Computed values

| formula | case | method | remark | result |
|---|---|---|---|---|
| surface step Mo(C6H6)2* → Mo(cyclo[CCHCHCHCHCH])(C6H6)* + H* on an Mo(321) surface pre-dosed with 1.2 C6H6 per nm² | simulation cell of 1.67 nm² in the surface plane | harmonic transition-state theory on rev-vdW-DF2 | this method missed its lab check on clean surfaces' barriers; DFT didn't follow the whole path; may be too fast, as any rise to the separated fragments isn't counted | log10(sr) at 300 °C, with sr the reactive sticking coefficient without blocking by the layer 0.0 |
| the reaction CH3CH2I* → C2H5* + I* on Ru(0001) precovered with 1.9 (EtCp) per nm² | 1.59 nm² cell | harmonic transition-state theory on RPBE//rev-vdW-DF2 | any barrier to entering the layer is left out; further bonds break past the saddle | log10(sr) at 300 °C, with sr the reactive sticking coefficient without blocking by the layer -3.9 |
| reaction Rh(C2H4)2(Cp)* → Rh(C2H4)2* + (Cp)* on Rh(111) precovered with 7.6 CO per nm² | simulation cell of 1.57 nm² in the surface plane | harmonic transition-state theory on optB88-vdW//rev-vdW-DF2 | the same calculation in rev-vdW-DF2 missed its lab check on clean surfaces' barriers; any barrier to entering the layer is left out; DFT didn't follow the whole path; may be too fast, as any rise to the separated fragments isn't counted | log10(sr) at 300 °C, with sr the reactive sticking coefficient without blocking by the layer 0.0 |
| decomposition of surface-bound Ir(CH2CHCH2)(CO)3 to surface-bound Ir(CH2CCH2)(CO)3 and H on Ir(211) with 2.2 coadsorbed CH2CHCH2 per nm² | simulation cell of 1.82 nm² in the surface plane | harmonic transition-state theory on r²SCAN+rVV10//rev-vdW-DF2 | the same calculation in rev-vdW-DF2 missed its lab check on clean surfaces' barriers; may be too fast, as any rise to the separated fragments isn't counted | log10(sr) at 300 °C, with sr the reactive sticking coefficient without blocking by the layer 0.0 |
| the reaction Co(Me-amd)2* → Co(Me-amd)* + Me-amd* on Co/Si-terminated CoSi(100) precovered with 14.1 Si per nm² | 1.56 nm² cell, Me-amd: N,N'-dimethylacetamidinate | harmonic transition-state theory on r²SCAN+rVV10//rev-vdW-DF2 | the same calculation in rev-vdW-DF2 missed its lab check on clean surfaces' barriers; the barrier may be far too high, as the path may not begin at the reactant's lowest pose; the surface itself rearranges; the energy of spin polarization is rev-vdW-DF2's; the saddle is mainly another motion than the bond's breaking; the slab's lower magnetic state isn't used; may be too fast, as any rise to the separated fragments isn't counted; may be bound too weakly, as this method favours another spin; DFT didn't follow the whole path | base-10 logarithm of the reactive sticking coefficient at 300 °C 0.0 |